ordered Sc₀.₅In₀.₅N, (112̄0)-oriented film, thickness ≈ 7 Å, Y substituted for the outermost Sc
functional: HSEsol
calculated smallest direct gap: 2.110 eV